Calculated properties

Compound	Space group	Case	Functional	Mean nearest-neighbour (NN) spacing [Å]	Extent of the slab's atomic coordinates along the surface normal [Å]	Minimum distance between any two atoms [Å]
(11-20)-oriented CaSn2Te3 surface	P-3m1	8.9 Å film	DFT-HSE06	2.977	7.104	2.933
(110)-oriented CdSn4Te5 surface	I4	7.0 Å film	DFT-r2SCAN	2.900	5.121	2.836